Calculated properties

When a substitutional Br dopant in diamond (carbon) (net charge +1 e) is calculated with HSE (remark: from a small supercell, whose images affect the defect strongly; the force constants are rough), the Br–C stretching force constant for the 3 nearest C neighbors is 14.1 eV/Å² and the k_stretch(Br–C) for the 4th nearest C is 6.7 eV/Å².